Calculated properties

DFT-r2SCAN gives rhombohedral Al2O3 (R-3c) (corundum-type structure, in shear on (0001) along [-1100], other stresses relaxed) (remark: past the first instability in r2SCAN) a true (Cauchy) shear stress when sheared by 21% of 23.4 GPa, a true (Cauchy) shear stress when sheared by 22.8% of 23.3 GPa and a true (Cauchy) shear stress when sheared by 24.5% of 22.4 GPa.
DFT-PBEsol gives an ordered alloy with C on 1 of 16 Si sites in Si (Fd-3m) (neutral Si15C cell of symmetry F-43m, in shear on (111) along [11-2], other stresses relaxed) a true (Cauchy) shear stress when sheared by 21% of 5.89 GPa, a true (Cauchy) shear stress when sheared by 24.5% of 5.99 GPa and a true (Cauchy) shear stress when sheared by 28% of 5.84 GPa.
RPBE predicts that cubic NiAl (Pm-3m) (in shear on (112) along [-1-11], other stresses relaxed) has a true (Cauchy) shear stress when sheared by 42% of 7.25 GPa and a true (Cauchy) shear stress when sheared by 45.5% of 7.17 GPa.
RPBE gives an ordered alloy with Y on 1 of 2 Al sites in AlN (P63mc) (wurtzite structure, neutral AlYN2 cell of symmetry P3m1, Y fills whole (0001) planes, in shear on (10-10) along [-12-10], other stresses relaxed) a true (Cauchy) shear stress when sheared by 14.9% of 4.98 GPa, a true (Cauchy) shear stress when sheared by 15.8% of 4.93 GPa, a true (Cauchy) shear stress when sheared by 16.6% of 4.83 GPa and a true (Cauchy) shear stress when sheared by 17.5% of 4.60 GPa.
DFT-PBEsol gives hexagonal TaN (P-6m2) (WC-type structure, in shear on (0001) along [2-1-10], other stresses relaxed) (remark: past the first instability in r2SCAN) a true (Cauchy) shear stress when sheared by 17.5% of 35.6 GPa, a true (Cauchy) shear stress when sheared by 21% of 38.5 GPa, a true (Cauchy) shear stress when sheared by 24.5% of 39.6 GPa, a true (Cauchy) shear stress when sheared by 26.2% of 38.8 GPa and a true (Cauchy) shear stress when sheared by 28% of 37.3 GPa.
RPBE gives InP (F-43m) (in shear on (111) along [-1-12], other stresses relaxed) a true (Cauchy) shear stress when sheared by 1.4% of 0.35 GPa, a true (Cauchy) shear stress when sheared by 3.5% of 0.90 GPa, a true (Cauchy) shear stress when sheared by 7% of 1.87 GPa, a true (Cauchy) shear stress when sheared by 10.5% of 2.89 GPa, a true (Cauchy) shear stress when sheared by 14% of 3.94 GPa and a true (Cauchy) shear stress when sheared by 17.5% of 4.99 GPa.
DFT-r2SCAN gives cubic Al (Fm-3m) (under a constant hydrostatic pressure of 4 GPa, in shear on (111) along [11-2], other stresses relaxed, stress and strain counted from the hydrostatic state) (remark: past the first instability in r2SCAN) a true (Cauchy) shear stress when sheared by 17.5% of 4.70 GPa, a true (Cauchy) shear stress when sheared by 21% of 4.64 GPa and a true (Cauchy) shear stress when sheared by 24.5% of 4.09 GPa.
rev-vdW-DF2 gives C (P63/mmc) (graphitic structure, in shear on (0001) along [1-100], other stresses relaxed) (remark: so low a stress is rough, and there may be a later peak) a true (Cauchy) shear stress when sheared by 7.4% of 0.20 GPa, a true (Cauchy) shear stress when sheared by 7.9% of 0.19 GPa, a true (Cauchy) shear stress when sheared by 8.8% of 0.16 GPa and a true (Cauchy) shear stress when sheared by 10.5% of 0.03 GPa.
RPBE gives Ge (Fd-3m) (in shear on (110) along [001], other stresses relaxed) a true (Cauchy) shear stress when sheared by 21% of 8.86 GPa, a true (Cauchy) shear stress when sheared by 24.5% of 9.36 GPa, a true (Cauchy) shear stress when sheared by 26.3% of 9.43 GPa, a true (Cauchy) shear stress when sheared by 28% of 9.38 GPa, a true (Cauchy) shear stress when sheared by 29.8% of 9.20 GPa and a true (Cauchy) shear stress when sheared by 31.5% of 8.94 GPa.
DFT-r2SCAN predicts that hexagonal ZnO (P63mc) (wurtzite structure, in shear on (11-22) along [11-2-3], other stresses relaxed) has a true (Cauchy) shear stress when sheared by 17.5% of 5.58 GPa, a true (Cauchy) shear stress when sheared by 18.4% of 5.36 GPa, a true (Cauchy) shear stress when sheared by 19.2% of 4.67 GPa and a true (Cauchy) shear stress when sheared by 21% of 0.91 GPa.
DFT-r2SCAN gives ZrB2 (P6/mmm) (AlB2-type structure, in shear on (10-10) along [0001], other stresses relaxed) (remark: past the peak, where the crystal may have given way) a true (Cauchy) shear stress when sheared by 27.6% of 27.5 GPa.
DFT-r2SCAN gives an ordered alloy with magnesium at a site fraction x = 1/8 on the gallium sublattice of GaAs (F-43m) (neutral Ga7MgAs8 cell of symmetry F-43m, in shear on (111) along [11-2], other stresses relaxed) a true (Cauchy) shear stress when sheared by 21% of 4.20 GPa, a true (Cauchy) shear stress when sheared by 24.5% of 4.57 GPa, a true (Cauchy) shear stress when sheared by 28% of 4.84 GPa, a true (Cauchy) shear stress when sheared by 31.5% of 4.93 GPa, a true (Cauchy) shear stress when sheared by 33.2% of 4.85 GPa and a true (Cauchy) shear stress when sheared by 35% of 4.71 GPa.
DFT-r2SCAN gives tetragonal MoSi2 (I4/mmm) (C11b structure, under a constant hydrostatic pressure of 8 GPa, in shear on (110) along [1-11], other stresses relaxed, stress and strain counted from the hydrostatic state) a true (Cauchy) shear stress when sheared by 21% of 32.9 GPa, a true (Cauchy) shear stress when sheared by 24.5% of 34.3 GPa, a true (Cauchy) shear stress when sheared by 28% of 33.9 GPa and a true (Cauchy) shear stress when sheared by 31.5% of 31.3 GPa.
RPBE predicts that an ordered alloy with Sc on 1 of 2 Ga sites in GaN (P63mc) (wurtzite structure, neutral GaScN2 cell of symmetry P3m1, Sc fills whole (0001) planes, in shear on (10-10) along [-12-10], other stresses relaxed) has a true (Cauchy) shear stress when sheared by 21% of 8.16 GPa, a true (Cauchy) shear stress when sheared by 22.8% of 8.04 GPa and a true (Cauchy) shear stress when sheared by 24.5% of 7.74 GPa.
RPBE predicts that Si3N4 (P63/m) (β-Si3N4-type structure, in shear on (0001) along [-12-10], other stresses relaxed) has a true (Cauchy) shear stress when sheared by 1.4% of 1.41 GPa, a true (Cauchy) shear stress when sheared by 3.5% of 3.51 GPa, a true (Cauchy) shear stress when sheared by 7% of 6.97 GPa, a true (Cauchy) shear stress when sheared by 10.5% of 10.4 GPa, a true (Cauchy) shear stress when sheared by 14% of 13.6 GPa and a true (Cauchy) shear stress when sheared by 17.5% of 16.8 GPa.
DFT-PBEsol gives Au (Fm-3m) (in shear on (110) along [001], other stresses relaxed) (remark: past the first instability in r2SCAN) a true (Cauchy) shear stress when sheared by 10.5% of 2.89 GPa, a true (Cauchy) shear stress when sheared by 14% of 3.31 GPa, a true (Cauchy) shear stress when sheared by 17.5% of 3.42 GPa, a true (Cauchy) shear stress when sheared by 21% of 3.41 GPa and a true (Cauchy) shear stress when sheared by 24.5% of 3.30 GPa.